Computed values

Task: estimate the r2SCAN meta-GGA result for chlorine substituted for nitrogen at the (11-21) twin boundary in WC-structured TaN (substitutional at the most open N site, one solute per 0.66 nm²) (remark: not checked against measurements).
Answer: ΔE_seg from a substitutional site in bulk TaN (negative = attractive) -1.21 eV